Calculated properties

With rev-vdW-DF2, we obtain for tBuNH2 adsorbed on bare Rh(111) (coverage 1.01 × 10¹⁴ cm⁻², molecular state) a shortest bond from adsorbate N to surface Rh of 2.16 Å.